Simulation summary

Within r²SCAN+rVV10, a free-standing (110) film of 6 cation layers cut from tetragonal (P42/nmc) HfO2 (indexed on a 3.6 × 3.6 × 5.2 Å cell, with 2 × (O replaced by NH) on each face per 26 Å² cell) (remark: not checked against measurements; it may have no barrier to the lower form; only metastable) is found to have a ΔE above the lowest-energy configuration found for the same film of 171 meV per cation.
The band of the N-C stretch of CH3 bonded to N (mixed with the C-C stretch of CH3 bonded to C; the lower in wavenumber of 2 such; one mode per cell) at the reacting site before the step N-Hf(NH2)(NEtMe)2* + NH3 → N-Hf(NH2)2(NEtMe)* + HNEtMe (earlier: Hf(NEtMe)4 binds at N-H and loses NEtMe as HNEtMe, then NH3 replaces the grafted group's NEtMe with NH2, releasing HNEtMe) on β-Si3N4(0001) with surface densities of 6.0 nm⁻² for NH2 and 6.0 nm⁻² for NH (slab model with a cell area of 1.5 nm²) was studied in GGA-PBEsol (remark: not checked against measurements), where its absolute IR intensity A per cell (E-field perpendicular to the surface) equals 12 km/mol.
Within RPBE, substitutional Co on the Si site at the Si-terminated CoSi2(111)/Ti(0001) coincidence interface (one antisite atom per 0.86 nm², matched at 7:12 surface cells, rotated by 10.9°, Ti strained by -2.2% and -2.2%) (remark: the same calculation in r2SCAN missed its lab check; an idealized interface, with no sites tried inside the Ti; the partner has distorted; the interface was relaxed in a higher electronic state; the conductor would break within itself first) is found to have a Rice-Wang change in the work of separation per antisite atom, antisite on the Ti fracture surface (negative if embrittling) of 0.18 eV.
the transition state for N penetration into the Al-terminated NiAl(100) surface (the weakest-bound atom of a 10.6 N atoms/nm² adlayer (7 per cell), others kept on the surface, between its most stable site within 2.15 Å below the surface and that 2.15–4.3 Å deep) was studied in rev-vdW-DF2, where its maximum displacement of a substrate atom due to all N atoms in the supercell equals 1.02 Å and its elastic energy stored in the cell's host lattice by all its nitrogen atoms equals 1.99 eV.
gaseous Pt(CH3O)3F3 was studied in ωB97X-D3(BJ), where its permanent dipole moment equals 3.12 D.
Within LDA, layered hexagonal (held flat) GaN with Zn on 16.7% of the cation sites and Ti on 16.7% of the cation sites (clamped to the wurtzite phase's (0001) plane at +2% biaxial strain, one quasi-random Ga32Zn8Ti8N48 cell) (remark: not checked against measurements) is found to have an energy relative to the wurtzite film of 302.4 meV per formula unit.
The band of the C-H stretch of CH bonded to two C and Ru (5 modes per cell) at the reacting site before the step O-Ru(C5H5)* + H2O + H2O → O-Ru(OH)* + CpH + H2O (earlier: RuCp2 binds at O-H and loses Cp as CpH) on α-cristobalite SiO2(101) surface with 4.9 single silanol groups per nm² (slab model with a cell area of 1.6 nm²) was studied in GGA-PBEsol (remark: not checked against measurements), where its absolute IR intensity A per cell (E-field perpendicular to the surface) equals 4.4 km/mol.
Within TASK, an O vacancy with added 2 H near the interface of amorphous HfO2 on amorphous SiO2 (1.2 Å into the amorphous HfO2 from interface 1) (remark: one site in one model; the same calculation in HSE06 missed its lab check) is found to have an E_t − E_v (+2/0), a-HfO2 of 2.80 eV.
Within PBEsol on r²SCAN geometries, dissolved Os in NbAl3 [I4/mmm] (rich limits set by the pure elements or spontaneous vacancies, ignoring other compounds) (remark: the same calculation in r2SCAN missed its lab check) is found to have a Nb-rich equilibrium activation enthalpy of diffusion via V_Al, with its most stable site as the zero of energy of 2.87 eV and an equilibrium activation energy for diffusion by the Al vacancy mechanism, relative to its most stable site (Al-rich limit) of 5.36 eV.
A freestanding [100]-oriented nanowire, 1.58 nm in diameter, of tetragonal TiAl3 [I4/mmm, tetragonal] (D022 structure, 48 atoms per repeat unit (Al36Ti12), 300 K, current along the wire axis, projected onto atomic spheres) was studied in r²SCAN (remark: magnetic here, unlike the bulk, perhaps spuriously; functionals differ widely on its moments), where its proportion of the total ballistic conductance G_bal on atoms with reduced coordination equals 50.0 %.
gaseous B(O)H (name: hydridooxoboron) was studied in binary-encounter-Bethe (BEB) theory on G0W0 levels//ωB97X-D3(BJ) (remark: not checked against measurements), where its electron-impact ionisation rate coefficient for Maxwellian electrons at kT = 2 eV equals 2.1e-17 m³/s, its electron-impact ionisation rate coefficient for Maxwellian electrons at kT = 3 eV equals 2.9e-16 m³/s, its electron-impact ionisation rate coefficient for Maxwellian electrons at kT = 5 eV equals 2.8e-15 m³/s and its electron-impact ionisation rate coefficient for Maxwellian electrons at kT = 10 eV equals 1.9e-14 m³/s.
Within G0W0@ωB97X-D3(BJ)//ωB97X-D3(BJ), gaseous FeCp2 (name: bis(cyclopentadienyl)iron) (remark: not checked against measurements) is found to have a binding energy of occupied level 7 counted down from the HOMO, degenerate levels counted once of 13.7 eV, a binding energy of occupied level 8 counted down from the HOMO, degenerate levels counted once of 13.7 eV, a binding energy of occupied level 9 counted down from the HOMO, degenerate levels counted once of 13.9 eV, a binding energy of occupied level 10 counted down from the HOMO, degenerate levels counted once of 17.3 eV, a binding energy of occupied level 11 counted down from the HOMO, degenerate levels counted once of 17.6 eV and a binding energy of occupied level 12 counted down from the HOMO, degenerate levels counted once of 17.9 eV.
F on the O site neighboring an O monovacancy in α-quartz GeO2 (charge-state-specific ground-state geometry) was studied in HSE06 (remark: not checked against measurements), where its shift of the defect formation energy on -1.5% hydrostatic volume change, q = -1, Fermi level pinned at the valence band maximum equals -59 meV, its shift of the defect formation energy on +1.5% hydrostatic volume change, q = -1, Fermi level pinned at the valence band maximum equals 60 meV, its change in defect formation energy at -2% biaxial strain in the (001) plane for charge state -1, with the Fermi level at the VBM equals -122 meV, its change in defect formation energy at +2% biaxial strain in the (001) plane for charge state -1, with the Fermi level at the VBM equals 98 meV, its change in defect formation energy at -1% strain under uniaxial stress along [100] for charge state -1, most favorable orientation, Fermi level at the VBM equals -27 meV and its change in defect formation energy at +1% strain under uniaxial stress along [100] for charge state -1, most favorable orientation, Fermi level at the VBM equals 0 meV.
Within HSE06+D3(BJ), tungsten on the hafnium site near the a-HfO2/1L-WSe2 interface (1.8 Å deep in the a-HfO2 layer measured from interface 1, bonded to 5 O) (remark: one site in one model; one charge is only metastable; includes a wider rearrangement of the stack; not converged with the cell's size; this method missed its lab check; includes rebonding) is found to have a configuration-coordinate difference ΔQ between the 0 and -2 charge states of 29.6 amu^½ Å.
Within harmonic transition-state theory on optB88-vdW//rev-vdW-DF2, the reaction CoCp(CO)2* → Co(CO)2* + (Cp)* on Si-terminated CoSi2(111) precovered with 8.1 Cl per nm² (periodic surface cell of 1.49 square nanometres) (remark: the same calculation in rev-vdW-DF2 missed its lab check on clean surfaces' barriers; the surface itself rearranges; a lower path may have been missed; only an estimate, as no saddle converged; may be too fast, as any rise to the separated fragments isn't counted; DFT didn't follow the whole path) is found to have a log10(k_1/s⁻¹), forward step, T = 200 °C of -8.5, a log10(k_1/s⁻¹), forward step, T = 300 °C of -4.6, a log10(k_1/s⁻¹), forward step, T = 400 °C of -1.9 and a log10 of the reactive uptake coefficient at 300 °C, excluding site blocking by the layer of -16.1.
Within B3LYP-D4/C-PCM, the second intermediate in the cleavage of the Al–O bond of the Al2O3 cluster model AlCl2(H2O)-OAl(OH)2(H2O) by HF2⁻ in aqueous solution (3 further explicit waters, etchant at 1 mol/L, a path on which the metal first binds the new group; at this point: with the bond whole and a new group other than water on the metal) is found to have an Al–O(leaving group) distance of 1.952 Å.